r²SCAN+rVV10 with HSE06 band edges run on α-Ti3AlC2(0001)/cubic BAs(110) stack (remark: this method failed a lab check: a barrier's change between two metals on one substrate) finished: Schottky barrier height for electrons = 1.18 eV, Schottky barrier height for holes = 0.577 eV